Calculated properties

a shorted capacitor of polar (Pca21) Hf0.5Zr0.5O2 (001) between Si-ended CoSi2(001) electrodes, 8 cation planes thick, ordered alloy, fluorite-type CoSi2 strained to fit the film, abrupt single-domain model, polarization counted from cubic fluorite, with 1/2 H added for each outermost cation at its top interface / RPBE on r²SCAN+rVV10 geometries (remark: not checked against measurements; the electrode is strained by up to 5.1%; such voltages were far off in lab checks, mostly with the wrong sign) / built-in bias V_bi (TE minus BE electron barrier, D = 0): -0.29 V
MgO (Fm-3m), F on O's site next to N on O's site, charge +1, spin 1/2, about C2 symmetry, nucleus: O with 6 Mg at 2.08 to 2.15 Å, 2.92 Å from the atom with the most spin, mean of 2 alike / PBEsol on HSE06 geometries / isotropic hyperfine parameter a for ¹⁷O: -5.01 MHz / axial component of the ¹⁷O hyperfine tensor, (A∥ − A_iso)/2: -7.17 MHz / nuclear quadrupole coupling constant of ¹⁷O: -0.55 MHz / integrated spin magnetization in the atom's Voronoi volume: 0.043 electrons
C1 N1 Ti2 (I4₁/amd), vanadium diffusion via vacancies, ordered-alloy cell, substitutional defect at Ti as a complex with a Ti monovacancy / RPBE on r²SCAN geometries (remark: not checked against measurements; activation energies built on it missed their lab check) / 3D migration barrier: 3.97 eV / highest transition-state energy among the impurity hops, referenced to the ground-state impurity–vacancy complex: 3.97 eV
B1 N1 (F4̄3m), defect pair of a Be-on-B substitution and a N monovacancy (Be_B–V_N), charge -1, spin 1/2, about Cs symmetry, nucleus: B with 3 N at 1.54 to 1.57 Å, with the most spin / r²SCAN on HSE06 geometries / ¹¹B quadrupolar coupling constant C_Q: -1.03 MHz / integrated spin magnetization in the atom's Voronoi volume: 0.527 electrons
W-doped Σ17(530)[001] symmetric tilt grain boundary in bcc Mo, occupying Mo lattice sites, 3.46 solutes per nm² / r²SCAN + Landauer transport (remark: this method missed its lab check on pure metals' clean boundaries; the solute hardly binds there; the solute's site lies off the boundary plane; may not be converged) / solute contribution to the specific grain boundary resistance: -0.001 fΩ m² / RA product: 0.860 fΩ m² / R̄: 50.8 % / Landauer conductance per unit area: 0.5904 ×10¹⁵ S/m²
Bi_4 on bare Ge(100)-p(2×2) featuring buckled surface dimers, no passivation, lowest total energy among the structures sampled, no cluster-surface reaction / PBEsol (remark: the same calculation in r2SCAN+rVV10 missed its lab check; may include a change of the surface itself) / average adatom–adatom binding energy per atom of the cluster, isolated-adatom reference (positive = attractive): 0.58 eV / dissociation energy for loss of one atom as an isolated adatom: 1.08 eV
β-Si3N4 (P63/m), interstitial Rh, charge +2, spin 1/2, about Ci symmetry, nucleus: Si with 4 N at 1.72 to 1.80 Å, 3.45 Å from the atom with the most spin, mean of 2 alike / PBEsol on HSE06 geometries / integrated spin magnetization in the atom's Voronoi volume: 0.000 electrons
bilayer of boron phosphide on MoSSe (Se-Mo-S from the bottom) in AbA Cb stacking, stacking sequence read from the bottom up, capital letters denote anions, lattice-matched by strain / r²SCAN+rVV10 (remark: not checked against measurements) / valence-band maximum (VBM) at K vs. vacuum above the slab: -5.389 eV / layer 1 character of the valence-band maximum (bottom layer = 1): 10 % / layer 2 character of the valence-band maximum (bottom layer = 1): 90 % / K-valley conduction band edge E_c relative to the vacuum level on the upper side: -4.270 eV / wavefunction weight on layer 1 from the bottom at the conduction band edge E_c: 35 % / wavefunction weight on layer 2 from the bottom at the conduction band edge E_c: 65 %
one V atom on suspended single-layer h-BN with a 21.8° tilt GB made of 5-7 rings, N-N bonded, adsorption from the upper side, 96 sheet atoms per supercell / HSE06+rVV10 on r²SCAN+rVV10 geometries (remark: the cell has a second, opposite boundary) / E_HOMO − E_vac (atom side): -3.96 eV / E_LUMO − E_vac (atom side): -1.91 eV
bare (11̄02)-oriented α-Al₂O₃ substrate, ordered monolayer of the phosphonic acid C18H39O3P (R-PO(OH)2 → RPO3H* + H*, R = octadecyl, H* on a surface anion), 4.11 × 10¹⁴ molecules/cm², 1 per cell / BEEF-vdW on rev-vdW-DF2 geometries (remark: this kind of calculation missed its lab check; such changes were mostly too negative) / WF shift vs. uncoated substrate (flat-band vacuum-level step): -1.07 eV
inward hopping of S atoms at the Ti₅Si₃(0001) surface with Si/Ti termination, sulfur at 2.1 atoms per nm², moving from its lowest energy minimum at depths up to 2.15 Å to its lowest at depths of 2.15 to 4.3 Å / rev-vdW-DF2 (remark: not checked against measurements) / energy barrier for the entire pathway, neglecting zero-point vibrational energy: 3.58 eV / zero-point energy (ZPE) contribution to the activation barrier: -0.02 eV / kinetic prefactor (300 °C): 6.3e+12 s⁻¹
amorphous In-Ga-Zn oxide (In:Ga:Zn = 1:2:1), O atom (bonded to 2 Ga and 1 Zn; 3.48 Å from the defect) at interstitial H (charge -1; as a hydroxyl; nearest metals In at 2.7 Å, In at 2.9 Å, Ga at 3.1 Å, Ga at 3.2 Å and In at 3.2 Å) / r2SCAN (remark: not checked against measurements; a learned potential made the glass; metals trap two of the electrons, and in HSE06 such forms are almost never as stable as charge +1; includes a lasting rearrangement of the glass; without the cell's charged background, about 0.2 eV higher per unit of positive charge; with the core hole its sign may differ) / O 1s binding energy shift without final-state effects, relative to the O average in the defect-free film: -0.12 eV / O 1s binding energy shift in the initial-state approximation, relative to the same atom without the defect: -0.48 eV